Simulation summary

Compound; Symmetry; Case; Method; Remark; Result
interstitial O₂ molecule in 4:1:1 amorphous In-Ga-Zn oxide (ratio In:Ga:Zn); -; site: beside a void, form at q = 0: triplet O₂, metal bonds: none on either O; HISS; "a learned potential made the glass; not checked against measurements, and a related check on crystals missed; one site in one model"; "transition level below conduction band (0/-2) 0.70 eV; transition level below conduction band (0/-1) 1.10 eV; transition level below conduction band (-1/-2) 0.30 eV"
the aqueous cleavage of the Si-O bond of Si(C3H7)(OH)2-OSiH3 (a cluster model of a low-k film or a silane's monolayer) by water (helped by H3PO4); -; 3 further explicit waters, etchant at 1 mol/L, associative path; ωB97M-V/SMD//B3LYP-D4; this method missed its lab check; "Gibbs energy barrier at 25 °C (largest rise from the reactants or any minimum reached first) 92.6 kJ/mol; log10 of the Eyring rate per bond in s⁻¹ (25 °C, 1 mol/L of etchant) -3.4; log10 of the second-order Eyring rate constant per bond in L mol⁻¹ s⁻¹ (25 °C, dilute limit) -3.4"
amorphous indium gallium zinc oxide with an atomic ratio of In:Ga:Zn = 2:1:1; -; "In atom (bonded to 5 O; to 6 O without the defect; 3.52 Å from the defect) at an O vacancy holding one H (charge +1; as H on metal; the missing O was bonded to 1 In and 2 Ga; nearest metals In at 1.9 Å, Ga at 2.4 Å, Ga at 2.7 Å, Zn at 3.2 Å and Zn at 3.3 Å)"; LAK on r²SCAN geometries; "such values missed their lab check, which had only other elements; a learned potential made the glass"; quadrupole coupling C_Q of ¹¹⁵In -202 MHz
CoSi2; Fm-3m; B on Si's site; LAK + defect scattering theory; not checked against measurements; residual resistivity in the dilute limit 20.8 μΩ cm per at.%
the reaction Si2H6* → SiH3SiH2* + H* on Ir(111) precovered with 7.8 F per nm²; -; 1.03 nm² cell; optB88-vdW//rev-vdW-DF2; "the same calculation in rev-vdW-DF2 missed its lab check on clean surfaces' barriers; no saddle was found on the path; a reactant or product has no intact minimum; further bonds break past the saddle"; energy of the proposed path's top relative to the gas-phase reactant -1.06 eV
gas-phase DEA pathway from SiH₃(NC₄H₈) to the fragment anion NC₄H₈⁻ and its neutral counterpart SiH₃; -; ligand: pyrrolidino; ωB97M-V//ωB97X-D3(BJ); not checked against measurements; thermochemical threshold energy at 0 K 3.30 eV
amorphous HfO₂ film surface with an areal OH density of 6.7/nm²; -; AsH3 adsorbed, in-plane cell area 1.19 nm², pressure of the gas 10 Pa; transition-state theory on HSE06-D3(BJ)//r²SCAN+rVV10; "not checked against measurements; one patch of a glass that a learned potential made"; log10 of the equilibrium fractional coverage by the intact molecule, ignoring reactions (250 °C) -4.8
gas-phase ion-pair formation e⁻ + SeH(SiMe3) → Se(SiMe3)⁺ + H⁻ + e⁻; -; -; CCSD(T)//ωB97X-D3(BJ); not checked against measurements; thermochemical threshold energy at 0 K 11.03 eV
low-density non-crystalline InGaZnO₄ (mass density 4.75 g/cm³); -; O atom (bonded to 1 In and 3 Zn at 2.00 to 2.20 Å), defect-free, melt-quenched sample 3; HSE06 on r²SCAN geometries; "such values missed their lab check; a learned potential made the glass"; quadrupole coupling C_Q of ¹⁷O 4.73 MHz
amorphous indium gallium zinc oxide with an atomic ratio of In:Ga:Zn = 1:3:2; -; "O atom (bonded to 1 In, 1 Ga and 1 Zn; 3.11 Å from the defect) at an O vacancy holding two H (charge +2; as one H on metal and a hydroxyl; the missing O was bonded to 1 In, 1 Ga and 2 Zn; nearest metals Ga at 1.7 Å, Zn at 2.1 Å, Zn at 2.3 Å, In at 2.8 Å and Ga at 3.5 Å)"; r2SCAN meta-GGA; "such values missed their lab check; a learned potential made the glass"; "quadrupole coupling C_Q of ¹⁷O 5.43 MHz; field-gradient asymmetry η 0.23"
Sn-substituted perovskite BaTiO₃ (4 Sn on Ti sites per 8 formula units); -; one quasi-random cell, stress-free, space group Cc; DD-PBE0 on r²SCAN+rVV10 geometries; not checked against measurements; calculated band gap 4.53 eV
the gas-phase dissociative ionization e⁻ + ZnMe(vinyl) → ZnMe⁺ + C2H3 + 2 e⁻; -; -; ωB97M-V//ωB97X-D3(BJ); not checked against measurements; thermochemical threshold energy at 0 K 10.75 eV
C dangling bond (backed by three Si, a C adatom on the hollow site) near the interface of SiO2 on the polar faces of 4H-SiC (model 4); -; 0.4 Å into the amorphous SiO₂ from interface 1, the Si face (0001) of 4H-SiC against SiO₂; r2SCAN meta-GGA; "one site in one model; shallow levels aren't counted"; "stable charge with the Fermi level at the VBM of 4H-SiC 0.00 e; stable charge with the Fermi level at the CBM of 4H-SiC -1 e"
TiO₂ (anatase, 16 f.u.) with Sc on 1 of the Ti sites and 1 H in interstitial positions; -; zero-stress geometry in Pm, lowest-energy atomic arrangement found, directions of the perfect anatase cell, taking a ≤ b; DFT-LDA; "not checked against measurements; includes local shifts around the defects"; "mean polar displacement of Ti along a 0.010 Å; mean polar displacement of Ti along b 0.000 Å; mean polar displacement of Ti along c 0.004 Å; ionic polarization from formal charges 0.7 μC/cm²"
the reaction TaCl2* + H* → TaCl* + HCl* on Si-terminated TaSi2(10-12); -; -; optB88-vdW//rev-vdW-DF2; the same calculation in rev-vdW-DF2 missed its lab check; activation barrier from the separately adsorbed reactants 1.56 eV
monoclinic gallium(III) oxide; -; carbon interstitial (Cᵢ), M_tot = 0 μ_B at q = +2, M_tot = 1 μ_B at q = +1; DD-r²SCAN; "one charge is never the lowest (negative U); from an extrapolated curve; such barriers missed their lab check, and real ones can be far lower"; "classical capture barrier from the configuration-coordinate curves (electron capture at charge +2) 0.02 eV; Marcus capture barrier (electron capture at charge +2) 0.02 eV"
adsorbed SiBr(CH₃)₂ on W(110); -; -; rev-vdW-DF2; "this method missed its lab check; some starts fell apart, so it may be short-lived"; formation energy (against CH4(g), SiH4(g), HBr(g) and H2(g)) 0.05 eV
bismuth cluster (n = 6) on a monolayer MoS₂ support; -; lowest-lying isomer found, unreacted with the support; rev-vdW-DF2; the same calculation in r2SCAN+rVV10 missed its lab check; "binding energy per atom against isolated adatoms (positive if bound) 1.97 eV; energy to detach one atom as an isolated adatom 2.41 eV; binding energy per atom against free atoms (positive if bound) 2.38 eV; energy to split into adsorbed clusters of 4 and 2 atoms 1.22 eV; energy to split into adsorbed clusters of 3 and 3 atoms 2.23 eV"
the first transition state in the aqueous cleavage of the Si-O bond of Si(CH3)(OH)2-OSiH3 (a cluster model of a low-k organosilicate) by HF2⁻ with NH4⁺; -; "3 further explicit waters, etchant at 1 mol/L, its parts already together, associative path; at this point: Si-F forms"; B3LYP-D4/C-PCM; -; "Si-O distance (bond to the leaving group) 1.695 Å; magnitude of the imaginary frequency 157 cm-1; Si-F distance (forming bond) 2.241 Å; angle between the forming bond and the bond to the leaving group 170 degrees"
Cu; Fm-3m; adsorbed atomic O on the (111) surface, unreconstructed, with the B step (close-packed, with a triangular microfacet), on the vicinal (332) surface with terraces 11.7 Å wide, one O per 7.6 Å of step, with O at the step, in an fcc hollow, bonded to 2 Cu of the step's edge and 1 Cu of the terrace; RPBE on rescaled PBEsol geometries; not checked against measurements; energy relative to its best terrace site -0.25 eV
gaseous GaMe3(AsH3); -; -; PBE0-D3(BJ); -; "Ga-C distance (centre to ligand) 1.976 Å; Ga-As distance (centre to ligand) 2.795 Å; intrinsic atomic orbital charge on the central Ga 0.77 e; Bader charge on the central Ga 1.29 e"
the reaction COOH* → CO* + OH* on Sc/Si-terminated ScSi(010) (axes c < a < b); -; -; optB88-vdW//rev-vdW-DF2; "not checked against measurements; the program warned about an electronic state"; reaction energy (each species adsorbed separately) -1.42 eV
interstitial O₂ molecule in 1:1:4 amorphous In-Ga-Zn oxide (ratio In:Ga:Zn); -; at a site beside a void where it rests at charge 0 as a triplet O2 molecule, with O bonded to Zn at 2.41 Å, and O bonded to Zn at 2.22 Å; r2SCAN meta-GGA; "a learned potential made the glass; not checked against measurements, and a related check on crystals missed; one site in one model"; "transition level below conduction band (0/-2) 0.16 eV; transition level below conduction band (0/-1) 0.52 eV; transition level below conduction band (-1/-2) -0.21 eV"
amorphous indium gallium zinc oxide with an atomic ratio of In:Ga:Zn = 1:3:6; -; "Ga atom (neighbours O at 1.83, 1.83 and 1.86 Å; H at 1.63 Å; nearest metal Zn at 3.02 Å; 1.63 Å from the defect) at an O vacancy holding one H (charge +1; as H on metal; the missing O was bonded to 1 Ga and 2 Zn; nearest metals Ga at 1.8 Å, Zn at 1.9 Å, Zn at 2.3 Å, Zn at 2.6 Å and Ga at 3.3 Å)"; LAK ΔSCF on r²SCAN geometries; "not checked against measurements; a learned potential made the glass; without the cell's charged background, about 0.2 eV higher per unit of positive charge"; core-level Ga 2p binding-energy shift (relative to its element's mean in the defect-free film) 0.48 eV